Simulation summary

formula & symmetry & case & method & remark & isotropic ⁹³Nb hyperfine coupling a [MHz] \\
\hline
MgO (magnesia) & Fm$\bar{3}$m & niobium on the magnesium site (NbMg), charge 0, spin 3/2, about Oh symmetry, nucleus: Nb with 6 O at 2.21 Å, part of the defect and with the most spin & PBEsol on HSE06 geometries & transition-metal guests' couplings missed their lab check; much of the isotropic part may be the PAW potential's error; the PAW potential put a test molecule's isotropic part far off; the orbital term is left out, and may be large & -144 \\